formula; symmetry; system; theory; remark; result
Y6ScInN8; P2/m, monoclinic; -; PET-OMat-S (machine-learned potential); -; "Voigt–Reuss–Hill shear modulus 106.2 GPa; E_Hill 259.9 GPa"
ZrTiGe2; Amm2, orthorhombic; biaxial ε_∥ = -1%, (001) plane; AM05; -; computed band gap E_g 0.00 eV
ZnSn3O4; P4mm, tetragonal; at a pressure of 1.5 GPa; DFT (LDA); -; m_e* 0.50 m₀
FeVO4; Cmcm; -; DFT-r2SCAN; -; magnetization M 0.00 μB/atom
GaBP2; R3m, rhombohedral; -; DFT-PBE; -; hole conductivity effective mass (directional harmonic mean) 0.265 m₀
CrFe2; Fmmm, orthorhombic; biaxial ε_∥ = +1%, (001) plane; DFT-PBEsol; -; magnetization M 0.00 μB/atom
InB7N8; Amm2, orthorhombic; -; PBE+D3(BJ); -; "density ρ 3.126 g/cc; mean distance to the closest neighbouring atom 1.479 Å; a-axis lattice constant 2.591 Å; b 13.26 Å; length of lattice vector c 9.354 Å; ⟨d⟩ from the In site to its 3 NNs 1.908 Å"
trogtalite (cobalt diselenide); -; uniaxially strained by -1% along [111]; DFT-PBEsol; -; "mean density of states in a window of roughly ±0.4 eV centred on E_F 0.718 states/eV per atom; strain energy 0.891 meV atom⁻¹; uniaxial tensile stress (negative in compression) -1.798 GPa"
Zn4SnSiO8; I-4, tetragonal; -; rigid-ion Morse (force field); -; lowest q = 0 optical phonon frequency ν_opt (minus sign if imaginary) 95.29 cm^-1
Bi3SbSe3Te3; R3m; -; GFN1-xTB (tight binding); without LO-TO splitting; highest-frequency Γ mode without LO–TO splitting 229 cm^-1
CuPt-ordered Ga2PAs; R3m; -0.75% biaxial strain in the (11-20) plane; DFT-PBEsol; -; "strain energy 1.268 meV atom⁻¹; mean in-plane stress σ_∥ (positive = tensile) -1.278 GPa"
antiperovskite Sr3PbO; -; -; PBE0; -; computed band gap E_g 0.00 eV
NaLiMg2F6; Amm2, orthorhombic; biaxial ε_∥ = -1%, (100) plane; DFT-PBEsol; -; average volume per atom 10.3 A^3/atom
SnGeSe2; Pmn2_1, orthorhombic; -; GW (G0W0 from PBE); -; computed band gap E_g 0.69 eV
ZrSn2S3Se3; Cm, monoclinic; -; r2SCAN+rVV10; -; average volume per atom 24.9 A^3/atom
LaNiO3; R-3c, rhombohedral; -; DFT-PBEsol; -; mean density of states in a window of roughly ±0.2 eV centred on E_F 0.375 states/eV per atom